{"compound": "MoC", "space_group": "P-6m2", "system": "Cu migration by the vacancy mechanism, on C's site, paired with a vacancy of C", "method": "r2SCAN", "remark": "not checked against measurements", "Eb(solute–vacancy), with Eb > 0 for attraction [eV]": 0.30}
{"compound": "zirconium nitride", "space_group": "Fm-3m", "system": "Mo diffusion by exchange with a vacancy, substituting for Zr, as a complex with a vacant Zr site", "method": "PBEsol on r2SCAN geometries", "remark": "not checked against measurements", "Eb(solute–vacancy), with Eb > 0 for attraction [eV]": 0.18}